DFT results

| compound | symmetry | theory | formation energy from the elements [eV per atom] |
|---|---|---|---|
| Cl2CsF2In | P4/mmm | r2SCAN+rVV10 | -2.4 |
| NSc3Zn | Cmmm | r2SCAN meta-GGA | -1.0 |
| Au8Ca3Sb3 | C2/m | r2SCAN meta-GGA | -0.5 |
| As4HfNi2Pd2TiZr | Pm | r2SCAN meta-GGA | -0.8 |
| Cl6PbRbY | P-31c | r2SCAN+rVV10 | -2.2 |
| CaCoF7Sr | Pnma | r2SCAN+U | -3.4 |
| SrPd4Pt | Cmmm | r2SCAN meta-GGA | -0.4 |
| PdS4Y6 | Cmcm | r2SCAN meta-GGA | -1.8 |
| NiPdPtAu | P4mm | r2SCAN meta-GGA | -0.1 |
| Y6Ru5Ga | Immm | r2SCAN meta-GGA | -0.4 |
| BaCu2LaSb2 | P-3m1 | r2SCAN+rVV10 | -0.9 |
| C6H4FeN3O4S | P-1 | r2SCAN+rVV10 | -0.1 |
| Ga4Ni4Y3 | I-43m | r2SCAN meta-GGA | -0.6 |
| K2LiP2Ti | Ibam | r2SCAN meta-GGA | -0.8 |
| Mg13Ga3 | Amm2 | r2SCAN meta-GGA | 0.0 |
| CuRh2Sr3 | R-3c | r2SCAN meta-GGA | -0.2 |
| AgPuRbS3 | Cmcm | r2SCAN+rVV10 | -1.4 |
| Br6CdCrRb | P312 | r2SCAN+U+rVV10 | -1.2 |
| Al3C3Ti4W2 | C2/c | r2SCAN meta-GGA | -0.6 |
| HoNi4P2 | P42/mnm | r2SCAN meta-GGA | -0.9 |
| BaAg2CuF8 | I-4 | r2SCAN meta-GGA | -2.1 |
| KNiIrF6 | Imma | r2SCAN+U | -2.2 |
| Cr2NpO8Pa | C2 | r2SCAN+U | -3.0 |
| CdCe2Pd2 | P4/mbm | r2SCAN meta-GGA | -0.7 |
| As4Ni3PdTi2Zr | Pm | r2SCAN meta-GGA | -0.8 |
| Rb2MoAs2O9 | P-1 | r2SCAN meta-GGA | -1.8 |
| C24H12I4N2 | P-1 | r2SCAN+rVV10 | 0.2 |
| Al2IrPd2PtTi2 | P-4m2 | r2SCAN meta-GGA | -0.9 |
| C5H12BaCl2O11P2 | C2/m | r2SCAN+rVV10 | -1.2 |
| AgCaO2 | Cmmm | r2SCAN meta-GGA | -1.7 |
| C16H23N3O6 | P1 | r2SCAN+rVV10 | -0.3 |
| Bi3Na3PaSe8 | R-3m | r2SCAN+rVV10 | -1.0 |